DFT (r2SCAN) run on Y2Mg3Pt4 in P21/c finished: states at the Fermi level per eV per atom of its element (Y 4d) = 0.53, states at the Fermi level per eV per atom of its element (Pt 5d) = 0.14
r2SCAN+rVV10 run on NbOCl3 in P-421m finished: elastic constant (C11) = 20.1 GPa, elastic constant (C12) = 11.3 GPa, elastic constant (C13) = 8.2 GPa, elastic constant (C33) = 86.1 GPa, elastic constant (C44) = 12.6 GPa, elastic constant (C66) = 11.6 GPa
DFT (r2SCAN) run on LaRh2O6 in P-31m finished: mean Bader charge (La) = 2.29 e, mean Bader charge (Rh) = 1.75 e, mean Bader charge (O) = -0.96 e
DFT (r2SCAN) run on Pr3CoGe2 in Pnma finished: states at the Fermi level = 0.48 per eV per atom